First-principles data

| formula | symmetry | system | functional | result |
|---|---|---|---|---|
| hexagonal MnSb | No. 194 | (10-10)-oriented surface, thickness t = 6.9 Å | vdW-DF2 | electron work function 4.75 eV |
| cubic Cs2SiF6 | No. 225 | (110)-oriented surface, thickness t = 9.4 Å | vdW-DF2 | calculated electronic band gap 6.58 eV |
| Mo4S3Se4Te | Pm | - | HSE06@PBE | calculated largest gap near EF 1.016 eV; calculated energy gap between occupied and unoccupied states 1.016 eV |
| Ge7Si | R3 | Sb substituting for Ge (site 2 of 3), 14.3% Sb | PBE | mean density of states in a window of roughly ±0.4 eV centred on EF 0.310 states/eV per atom |